hexagonal Sn6Re6Lu (#191), biaxial ε∥ = -2.4%, (0001) plane / DFT (PBEsol) / density of states within about 0.4 eV of the Fermi level 0.679 states/eV per atom / mean in-plane stress, positive in tension -10.05 GPa